[DFT-r2SCAN] Au6Pd2Ta [C2/m]: Ta 5d projected DOS at the Fermi level (states/eV per Ta atom) = 1.70, Pd 4d projected DOS at the Fermi level (states/eV per Pd atom) = 0.45, Au 5d projected DOS at the Fermi level (states/eV per Au atom) = 0.15